Computed values

## Y₂AuZn [Pm]
r2SCAN results
states at the Fermi level: 0.68 per eV per atom

## V₂Mo₃Cr₄ [P3̄m1]
r2SCAN results
energy of formation: 0.06 eV per atom

## Cu₂FeCl₆ [P1̄]
r2SCAN+U+rVV10 results
calculated least direct gap: 0.57 eV

## Ba₂Ga₃Al₄Sn [P4̄m2]
r2SCAN results
resistivity times mean free path along worst axis: 105 ×10⁻¹⁶ Ω m²

## Ba₂Cu [I4/mmm]
r2SCAN+rVV10 results
plasma frequency: 3.37 eV
rms Fermi velocity: 4.83 ×10⁵ m/s
resistivity times mean free path: 21.2 ×10⁻¹⁶ Ω m²
lowest plasma frequency: 3.06 eV
highest plasma frequency: 3.52 eV
resistivity times mean free path along best axis: 18.7 ×10⁻¹⁶ Ω m²

## Li2HgSnSe4 [I-42m]
r2SCAN+rVV10 results
mean Bader charge (Li): 0.88 e
mean Bader charge (Hg): 0.44 e
mean Bader charge (Sn): 1.32 e
mean Bader charge (Se): -0.88 e

## CsCd(SCN)₃ [P2₁/c]
r2SCAN results
mean Bader basin volume (Cs): 39.3 Å³
mean Bader basin volume (Cd): 16.1 Å³
mean Bader basin volume (C): 11.5 Å³
mean Bader basin volume (N): 20.0 Å³
mean Bader basin volume (S): 30.9 Å³

## Ca₃InP [C2/m]
r2SCAN+rVV10 results
mean interband ε2 from 800 to 2500 nm: 9.3

## La₂AuGa [Amm2]
r2SCAN results
energy of formation: -0.74 eV per atom

## K₂TeCl₄ [I4/mmm]
HSE06 results
calculated band gap: 2.94 eV

## SrMgAu2Ga [I-4m2]
r2SCAN results
nearest neighbours (Au–Ga): 2.68 Å
nearest neighbours (Mg–Au): 2.68 Å
nearest neighbours (Sr–Au): 3.37 Å

## La₂Pd₃GaSn₄ [P4̄m2]
r2SCAN results
absorption of a small sphere in water (400 to 700 nm): 17 μm²/μm³
absorption of a small sphere in water (700 to 1350 nm): 6.4 μm²/μm³